Compound  Symmetry  Method  R at λ = 450 nm [%]  R at λ = 550 nm [%]  R at λ = 633 nm [%]  R at λ = 650 nm [%]
PtPdTe4  P2/m, no. 10  r²SCAN+rVV10  68  70  71  70